Calculated properties

We ran transition-state theory on PBEsol on a single Ru adatom on Ru(10-10) (remark: the same calculation in r2SCAN+rVV10 missed its lab check on barriers; functionals disagree on its spin) and found that its rate per path of hopping in the easiest direction (25 °C) is 6100 s⁻¹, its rate per path of hopping in the easiest direction (100 °C) is 410000 s⁻¹, its rate per path of hopping in the easiest direction (250 °C) is 5.1e+07 s⁻¹ and its rate per path of hopping in the easiest direction (400 °C) is 7.3e+08 s⁻¹. When a single Mo adatom on a 1-ML pseudomorphic Zn overlayer on Cu(100) is calculated with transition-state theory on r2SCAN+rVV10 (remark: not checked against measurements; the adatom is metastable, as it's lower once it enters or rearranges the surface; the adatom is partly embedded, or the surface buckles under it; the added element's arrangement is assumed), the rate per path of hopping in the easiest direction (25 °C) is 1.5e+06 s⁻¹, the rate per path of hopping in the easiest direction (100 °C) is 2.6e+07 s⁻¹, the rate per path of hopping in the easiest direction (250 °C) is 6.8e+08 s⁻¹ and the rate per path of hopping in the easiest direction (400 °C) is 4.1e+09 s⁻¹. We ran transition-state theory on r2SCAN+rVV10 on a single Mo adatom on W(110) under 1.5% of biaxial compression (remark: not checked against measurements) and found that its rate per path of hopping in the easiest direction (25 °C) is 0.058 s⁻¹, its rate per path of hopping in the easiest direction (100 °C) is 31 s⁻¹, its rate per path of hopping in the easiest direction (250 °C) is 39000 s⁻¹ and its rate per path of hopping in the easiest direction (400 °C) is 2e+06 s⁻¹.